DFT results

formula & space group & functional & result \\
\hline
BaMgTaN$_{3}$ & No. 63 & DFT-r2SCAN & electron effective mass 0.47 m_e \\
CuNbO$_{3}$ & No. 167 & DFT-r2SCAN & nearest neighbours (Cu–O) 1.97 Å; nearest neighbours (Nb–O) 2.01 Å \\
YPdSi$_{2}$ & No. 63 & DFT-r2SCAN & field gradient Vzz (Y) 3.69 ×10²¹ V/m²; field gradient's asymmetry (Y) 0.07; field gradient Vzz (Pd) -2.69 ×10²¹ V/m²; field gradient's asymmetry (Pd) 0.33; quadrupole coupling size (Pd) 42.9 MHz; highest NQR line (Pd) 12.6 MHz \\
Na8AmSi6O18 & R-3m & DFT-r2SCAN & electron effective mass 21.00 m_e \\
CdAl3(BO3)4 & R32 & DFT-r2SCAN & states at the Fermi level per eV per atom of its element (Cd 4d) 0.038; states at the Fermi level per eV per atom of its element (Al 3p) 0.003; states at the Fermi level per eV per atom of its element (B 2p) 0.005; states at the Fermi level per eV per atom of its element (O 2p) 0.20 \\
Tl2PuSnS4 & P2/m & r²SCAN+rVV10 & states at the Fermi level per eV per atom of its element (S 3p) 0.083 \\
KV3O6(SeO3)2 & P63 & DFT-r2SCAN & bulk modulus 32 GPa \\
AgNpBr$_{6}$ & No. 12 & r²SCAN+rVV10 & mean Bader charge (Ag) 0.65 e; mean Bader charge (Np) 2.12 e; mean Bader charge (Br) -0.46 e \\